Ag3 N1 Pd1 (Pm-3m, #221); HSE06; K0: 113 GPa